First-principles data

We ran r²SCAN+SOC on a neutral Ga vacancy (site 2 of 3) in YCu6Ga6 (space group C2/m) (26-atom cell) and found that its DOS within ~0.4 eV of EF is 0.309 states/eV per atom. When Ge2Mg2Se2STe (space group Cm) is calculated with DFT (LDA) (remark: doubtful: it includes the strain energy of another functional's geometry), the energy relative to the composition-weighted average of Ge₂Mg₂S₃Te and Ge₂Mg₂Se₃Te in their Cm forms is 7.123 meV/atom.